Calculated properties

[r2SCAN] Au3CuSn4 [C2/m], (100) surface plane, slab thickness = 5.4 Å: workfunction = 4.5 eV
[LDA] Ta2O5, (010) film, about 13 Å thick, with Se for the outermost O: workfunction = 4.6 eV
[PBE] Li2MnCoAs2 [P-4m2], (001) surface plane, slab thickness = 18.7 Å (remark: doubtful): workfunction = 2.9 eV
[PBEsol+D3(BJ)] cubic trisodium bismuthide, (110) surface plane, slab thickness = 13.4 Å: workfunction = 3.5 eV